Q: What does DFT-PBEsol give for Al2CuSe4 (space group Fd-3m)?
A: The atomic volume is 20 A^3/atom.